compound; symmetry; system; method; remark; result
ordinary near-interface As–As bond in Al2O3/In0.5Ga0.5As(001) (As-terminated substrate); -; 1.2 Å into the In0.5Ga0.5As from interface 2, the lower As-terminated (001) face of In0.5Ga0.5As against Al2O3, total charge 0, reaction: among the atoms of As-As + HF, a step that breaks As-H, As-As and Al-F and forms As-As, As-H, Al-O, Al-F, O-Al and Al-F; r2SCAN+rVV10; "one path at one site in one model; a more direct path may be much lower; not checked against measurements"; "activation barrier in the forward direction 1.18 eV; barrier height for the reverse reaction 2.14 eV"
gas-phase dissociation Mo(CO)5(NMe3) → Mo(CO)4(NMe3) + CO; -; -; ωB97M-V//ωB97X-D3(BJ); not checked against measurements; bond dissociation energy D_0 1.41 eV
zinc-blende InP; F-43m; Tc on In's site, net spin 2 μB at charge +2 and 1 μB at charge +1; HISS; this method missed its lab check; "charge-state transition level (+2/+1) referenced to the VBM 0.06 eV; charge-state transition level (+2/+1) under the CBM 1.67 eV"
bare Co(0001); -; ordered monolayer of the thiol C18H38S (R-SH → RS* + ½ H2, R = octadecyl), 4.76 molecules per nm², 1 per cell; r2SCAN+rVV10 on rev-vdW-DF2 geometries; "not checked against measurements; uncertain by about 0.2 μB"; adsorption-induced change in the spin magnetic moment of the ferromagnetic slab 0.0 μB per molecule
2-atom iridium nucleus on the clean monoclinic ZrO2(-111) surface; -; lowest form found, unreacted with the surface; PBEsol; "the same calculation in r2SCAN+rVV10 missed its lab check; rests on an intact structure that is metastable against reacting with the surface"; "binding energy per atom relative to isolated adatoms (positive = bound) 1.08 eV; reaction energy for cluster(N) → cluster(N−1) + isolated adatom, all adsorbed 2.16 eV; E_form per atom (vs. bulk metal) 3.50 eV; mean adsorption energy per atom relative to free atoms (positive = exothermic) 4.87 eV"
antipolar orthorhombic (Pbca) ZrO2 with Ca on 6.25% of the cation sites and W on 6.25% of the cation sites; -; stress-free, one quasi-random Zr28Ca2W2O64 cell; r2SCAN+rVV10; not checked against measurements; "shortest axis of the pseudocubic unit cell 5.038 Å; pseudocubic lattice parameter bpc, with apc ≤ bpc ≤ cpc 5.092 Å; pseudocubic long-axis length 5.255 Å"
H-covered Ge(001)-2×1; -; "reaction GeH3SiH3(g) + H* → GeH3* + SiH4(g) (exchange with a surface group; the two bonds swap partners) at a surface Sn atom next to Ge, 2.56 nm² cell"; ωB97M-V//r2SCAN+rVV10 with a CCSD(T) cluster correction; not checked against measurements; "activation barrier relative to the adsorbed state 2.09 eV; transition state energy with respect to the isolated reactants 1.63 eV; maximum uphill energy along the full pathway through desorption, from any state to any later one 2.09 eV"
a-InGaZnO (In:Ga:Zn = 3:2:1); -; "O atom (of a hydroxyl; neighbours Ga at 1.93 Å (which has 4 O), In at 2.15 Å (5 O), In at 2.52 Å (6 O); H at 0.996 Å; 1.0 Å from the defect) at an O vacancy holding two H (charge +2; as one H on metal and a hydroxyl; the missing O was bonded to 3 In and 1 Ga; nearest metals In at 2.1 Å, In at 2.2 Å, Ga at 2.4 Å, In at 2.4 Å and Ga at 3.7 Å)"; HSE06 ΔSCF on r2SCAN geometries; "a learned potential made the glass; without the cell's charged background, about 0.2 eV higher per unit of positive charge"; O 1s core-level shift (CLS) from the mean O binding energy in the pristine film 1.50 eV
orthorhombic HfO2; Pca2_1; Sr_Hf-Sr_Hf pair, in its lowest form at each charge; DD-r2SCAN; "the supercell may bias an open shell's anisotropy; not checked against measurements"; "lowest principal value of the elastic dipole tensor for q = -1, EF = E_VBM (positive = expansive) 31.0 eV; intermediate principal double-force moment of the defect (elastic dipole, positive = expansive), charge -1, Fermi level at the top of the valence band 40.9 eV; largest elastic dipole eigenvalue at charge -1, Fermi energy at the valence-band maximum (positive if the lattice expands) 49.5 eV"
WSi2; I4/mmm; H trapped at a vacancy of Si, H next to 1 W and 4 Si, including the vacancy's formation, H taken from H2 gas, removed Si referred to the pure element; r2SCAN+rVV10 on rescaled r2SCAN geometries; "not checked against measurements; vacancy energies converge slowly with the cell's size in this crystal"; "energy of solution ΔE_sol (ZPE not included) 1.71 eV; solution energy E_sol with r²SCAN ZPE 1.73 eV"
AlN; -; Si_Al-Zr_Al pair, in its lowest form at each charge; r2SCAN; not checked against measurements; "relaxation volume for q = +1, EF at the VBM 6.4 Å³; trace of the relaxation volume tensor for q = +1, EF at the CBM 13.1 Å³; change in formation energy per unit tensile biaxial strain in the (001) plane for charge state +1 with the Fermi level at the valence band maximum -108 meV/%; strain derivative of the defect formation energy for uniaxial stress along [100] (tensile strain positive), charge state +1, EF at the VBM, minimum over defect orientations -73 meV/%; max ∂E_form/∂ε for [100] uniaxial stress, tension positive, maximum taken over orientations, charge state q = +1, εF = VBM -12 meV/%"
B transport along the Σ9 (114) symmetric [1-10]-tilt grain boundary in face-centered cubic Rh; -; -; r2SCAN; this method missed its lab check; "diffusion barrier of interstitial B along [1-10] 0.89 eV; diffusion barrier of interstitial B along [22-1] 2.14 eV"
a shorted capacitor of tetragonal (P4mm) PbTiO3 (001) between VN(001) electrodes; -; 16 cation planes thick, ending in TiO2 below and PbO above, rock-salt VN strained to fit the film, abrupt single-domain model, at the top electrode; spin-polarized r2SCAN+rVV10 on geometries relaxed without spin; "the same calculation in r2SCAN+rVV10 missed its lab check; the electrode is strained by up to 5.3%; sensitive to spin; carriers spilled into the film in r2SCAN+rVV10, so barriers and fields reflect a pinned band edge, not the interface; electrons in the film probably pin an interface's barrier; sensitive to the k-mesh; includes any change in the interface's bonding"; change in electron Schottky barrier height on polarization reversal (P away from minus toward the electrode) -0.02 eV
gaseous As(NCO)3; -; name: tris(isocyanato)arsine; G0W0@ωB97X-D3(BJ)//ωB97X-D3(BJ); -; "ionisation energy of occupied level 1, counted from the highest, degenerate levels grouped 10.8 eV; ionisation energy of occupied level 2, counted from the highest, degenerate levels grouped 11.3 eV; ionisation energy of occupied level 3, counted from the highest, degenerate levels grouped 11.7 eV; ionisation energy of occupied level 4, counted from the highest, degenerate levels grouped 12.1 eV; ionisation energy of occupied level 5, counted from the highest, degenerate levels grouped 12.4 eV; ionisation energy of occupied level 6, counted from the highest, degenerate levels grouped 12.7 eV"
amorphous In-Ga-Zn oxide (In:Ga:Zn = 1:4:1); -; "Ga atom (bonded to 4 O; 2.93 Å from the defect) at interstitial H (charge -1; as H on metal; nearest metals Zn at 1.7 Å, In at 1.8 Å, Ga at 2.8 Å, Ga at 2.9 Å and Ga at 3.4 Å)"; r2SCAN; "such values missed their lab check; a learned potential made the glass; usually not the lowest form at this charge; the sign means little, as η is near 1"; "⁷¹Ga quadrupole coupling C_Q (eQV_zz/h) 17.3 MHz; η (EFG) 0.97"
the intermediate in the aqueous cleavage of the Si-O bond of Si(OSiH3)(OH)2-OH (a cluster model of SiO2) by acid hydrolysis with H3O⁺; -; "3 further explicit waters, etchant at 1 mol/L, associative path; at this point: adduct"; B3LYP-D4/C-PCM; -; length of the Si–O bond to the leaving group 1.811 Å
gas-phase ion-pair formation e⁻ + Co(C2Me2)(CO)2(NO) → Co(C2Me2)(CO)2⁺ + NO⁻ + e⁻; -; C2Me2: 2-butyne; ωB97M-V//ωB97X-D3(BJ); "not checked against measurements; far from the other functionals; spin-contaminated"; 0 K thermochemical limit for the reaction 7.23 eV
C2H2* → 2 CH* over Al–Co-terminated CoAl(110) bearing 7.7 Al(CH3) per nm²; -; 0.91 nm² cell; optB88-vdW//rev-vdW-DF2; not checked against measurements; reaction energy with each species adsorbed separately 0.49 eV
Ti_i in amorphous SiO2; -; charge +1, Fermi level at mid-gap, mean over cells' lowest sites; DD-PBE0 on r2SCAN geometries; "not checked against measurements; a learned potential made the glass"; solution energy with a gas-phase Ti atom as reference -3.87 eV
a free-standing (101) film of 6 cation layers cut from tetragonal (P42/nmc) ZrO2; -; indexed on a 3.6 × 3.6 × 5.2 Å cell, bare, doped with 2 Sm for Zr and 1 O vacancy per 45 Å² cell, dopants in the middle layers; LDA on r2SCAN+rVV10 geometries; "not checked against measurements; the doped film is only metastable"; "Sm solution energy with bixbyite Sm2O3 as source and monoclinic ZrO2 as sink -0.261 eV per Sm; vacuum-level step change abs(ΔE_vac(doped) − ΔE_vac(undoped)) 0.06 eV"
amorphous Ga-Zn-O with Ga:Zn = 5:1; -; "Ga atom (bonded to 4 O; 3.73 Å from the defect) at an O vacancy with one H 2.0 Å away (charge -1; as H on metal; the missing O was bonded to 3 Ga; the metals nearest to the vacant site are Ga at 1.2 Å, Ga at 1.5 Å, Ga at 2.9 Å, Ga at 3.3 Å and Ga at 3.5 Å)"; LAK on r2SCAN geometries; "such values missed their lab check; a learned potential made the glass; metals trap two of the electrons; includes a lasting rearrangement of the glass; the sign means little, as η is near 1"; ⁷¹Ga quadrupole coupling C_Q (eQV_zz/h) -8.2 MHz
nitrogen substituting for oxygen in amorphous gallium zinc oxide with Ga:Zn = 1:1; -; at an O site originally bonded to Ga at 1.85 Å, Ga at 1.86 Å, Ga at 1.87 Å; r2SCAN; "a learned potential made the glass; not checked against measurements, and a related check on crystals missed; a single hole may be bound too weakly; one site in one model"; "donor ionization energy (+1/0) 1.32 eV; charge-state transition level (0/-1) under the CBM 0.91 eV; charge-state transition level (+1/0) referenced to the VBM 0.57 eV; acceptor ionization energy (0/-1) 0.98 eV"
GaSb; -; N_Sb, neutral; r2SCAN + T-matrix and Boltzmann transport; this method missed its lab check; "lattice thermal conductivity at 300 K for a defect concentration of 1 × 10¹⁷ cm⁻³ 36.2 W m⁻¹ K⁻¹; phonon thermal conductivity at 300 K and a defect density of 1 × 10¹⁸ cm⁻³ 35.9 W m⁻¹ K⁻¹; phonon contribution to the thermal conductivity at 300 K with 1 × 10¹⁹ defects per cm³ 33.5 W m⁻¹ K⁻¹; κL at 300 K with 1 × 10²⁰ defects/cm³ 22.7 W m⁻¹ K⁻¹; phonon heat conductivity for 1 × 10²¹ defects per cubic centimeter at 300 K 9.32 W m⁻¹ K⁻¹"
aqueous reaction in which HF breaks the Sn-O bond of the Sn(CH3)2(OH)-OSn(OH)2CH3 cluster (a model for a tin-oxo metal oxide resist); -; 3 further explicit waters, etchant at 1 mol/L, a path on which the metal first binds the new group; ωB97M-V/C-PCM//B3LYP-D4; "this method missed its lab check; includes the metal's uptake of water; the metal may hold too few waters; forms with a further bridge, which can be much lower, were left out"; "ΔGRC relative to isolated reactants (T = 25 °C) -24.0 kJ mol⁻¹; free energy of activation from the separated reactants to the first transition state at 25 °C (Sn–F bond formation with 3 hydrogen transfers) -6.3 kJ mol⁻¹; ΔG for forming the first intermediate, with the bond unbroken and a new non-water ligand on the metal, from the separate reactants at 25 °C -46.1 kJ mol⁻¹; Gibbs energy ΔG at 25 °C of transition state 2 (2 hydrogen transfers) referenced to infinitely separated reactants -12.3 kJ mol⁻¹; G(INT2) − G(separated reactants) at 25 °C (bond intact, new non-aqua ligand on the metal) -43.4 kJ mol⁻¹; relative Gibbs energy of the post-reaction complex (25 °C, separated reactants as zero) -33.7 kJ mol⁻¹"
Ta(110) slab with a single Nb-for-Ta substitution at 4.6 Å depth; -; -; rev-vdW-DF2; this method missed its lab check on pure metals; Nb_Ta defect formation energy with chemical potentials from solid Nb and solid Ta -0.01 eV
Au on W's site in amorphous W50Si20N30; -; mean over sites; r2SCAN; "not checked against measurements; a learned potential made the glass; only 2 sites gave a value; sites were chosen for an easy hop of the host's atom"; hopping barrier to a neighbouring vacant W site 0.45 eV
rhombohedral Pb2ZrTiO6; R3m; Gd_Ti; HSE06; this charge state isn't settled; "d_min(Gd–O), q = 0 2.18 Å; displacement of Gd from the lattice site in charge state 0 0.12 Å; d_min(Gd–O), q = -1 2.17 Å; displacement of Gd from the lattice site in charge state -1 0.01 Å"
Al(CH3)3 adsorbed on Al-terminated RuAl(100) precovered with 13.0 F per nm²; -; 1.07 nm² cell; rev-vdW-DF2; "the surface itself rearranges; the layer rearranges into a higher form than its reference, and a lower one may exist"; "smallest bond length between C of the adsorbate and Al of the surface 2.05 Å; longest Al-C bond length in the adsorbate 2.52 Å"
pristine rutile SnO2(110) surface; -; "band of the antisymmetric Sn-O stretch of O bonded to Hf and three Sn (the higher in wavenumber of 2 such; one mode per cell) at the reacting site after the step HfCl4 → HfCl3* + Cl*, 1.3 nm² cell"; PBEsol; the product may have lower forms; average length of the stretching bonds 2.140 Å
reaction Zr(CH3NCH2)(N(CH3)2)3* → Zr(N(CH3)2)3* + CH3NCH2* on Al-terminated D023-ZrAl3(110); -; -; rev-vdW-DF2; -; "length of the breaking Zr-N bond in the transition state 3.15 Å; abs(ν_imag) at the TS, rigid slab 78 cm-1; net adsorbate charge at the transition state from Bader analysis -1.65 e; ZPE correction to Ea,fwd -0.03 eV"
the gas-phase ion-pair formation e⁻ + SbH2(OtBu) → SbH2⁻ + OtBu⁺ (rearranged) + e⁻; -; -; B2GP-PLYP-D3(BJ)//ωB97X-D3(BJ); not checked against measurements; 0 K thermochemical limit for the reaction 7.36 eV
capacitor stack at 0 V (film: wurtzite Ga0.67Sc0.33N (0001), both electrodes: W-terminated WN (0001)); -; 8 cation planes thick, ordered alloy with zigzag chains of the rarer cation, NiAs-type WN strained to fit the film, single domain; r2SCAN+rVV10; not checked against measurements; "electrode ε2 (lower principal value, matched to film, tensile +) 1.3 %; major principal strain imposed on the electrode to fit the film (positive in tension) 1.3 %"